Crystal	System	Functional	Remark	Energy relative to the bulk rock salt (Fm-3m) phase and free H2O at 0 K [meV per cation]
(100)-cut slab of B1-MgO (Fm-3m) with 8 cationic layers and vacuum on both sides	2 adsorbed H2O per face in a 2×2 cell (35 Å²)	r²SCAN on r²SCAN+rVV10 geometries	not checked against measurements	61.6